Q: What does band alignment (HSE06, as a correction to r2SCAN+rVV10) give for the (111) face of elpasolite cesium sodium scandium chloride (remark: about 1.4 eV less on a face of like energy)?
A: The margin for making hydrogen at pH 7 by HSE06 is 2.86 eV.